{"compound": "ScBCO", "system": "sheet, on the lattice of InBCO", "method": "GGA-PBEsol", "mean electron effective mass [electron masses]": 1.06}